Within rVV10, Ni5SnSe2 (space group I4/mmm) is found to have a formation energy from the elements of -0.23 eV per atom. Within PBEsol, tetragonal Pt4W (space group I4/m, no. 87) is found to have a formation energy from the elements of -0.29 eV per atom. Within HSE06+D3(BJ), monoclinic SeTa2Te2 (space group C2/m, no. 12) (remark: doubtful: it includes the strain energy of another functional's geometry) is found to have a formation energy from the elements of -0.57 eV per atom. Within PBEsol, monoclinic CdHgMg2Te6Zn2 (space group C2, no. 5) is found to have a formation energy from the elements of -0.48 eV per atom. monoclinic BeS2Zn (space group Cm, no. 8) was studied in HSE06, where its formation energy from the elements equals -1.06 eV per atom. Within WC, hexagonal AuBaO2 (space group P63/mmc, no. 194) (remark: doubtful: it includes the strain energy of another functional's geometry) is found to have a formation energy from the elements of -1.42 eV per atom. Within GAM, trigonal CF2N2Sr2 (space group P-3m1, no. 164) (remark: doubtful: it includes the strain energy of another functional's geometry) is found to have a formation energy from the elements of -2.11 eV per atom. Within r2SCAN, rhombohedral Al2AsP (space group R-3m, no. 166) is found to have a formation energy from the elements of -0.32 eV per atom. orthorhombic Au3Ba2In9Sr (space group Fmm2, no. 42) was studied in r2SCAN, where its formation energy from the elements equals -0.59 eV per atom. rhombohedral CuPt3 (space group R-3m, no. 166) was studied in HSE06 (remark: doubtful: it includes the strain energy of another functional's geometry), where its formation energy from the elements equals -0.11 eV per atom. Within r2SCAN, monoclinic AsSb2Te6Tl3 (space group C2/m, no. 12) is found to have a formation energy from the elements of -0.21 eV per atom. Within PBEsol, tetragonal Co3Ga2V (space group P4/mmm, no. 123) is found to have a formation energy from the elements of -0.29 eV per atom. Within SevenNet-l3i5+D3(BJ) (machine-learned potential), Li10CuAgO8 (space group C2/m) is found to have a formation energy from the elements of -1.59 eV per atom. tetragonal AlNi7 (space group I4/mmm, no. 139) was studied in GAM (remark: doubtful: it includes the strain energy of another functional's geometry), where its formation energy from the elements equals -0.18 eV per atom. Within PBEsol, monoclinic AgGe2P3 (space group Cc, no. 9) is found to have a formation energy from the elements of 0.00 eV per atom. Within MS2, Sc4As3Se (space group Pm-3m) is found to have a formation energy from the elements of -1.57 eV per atom.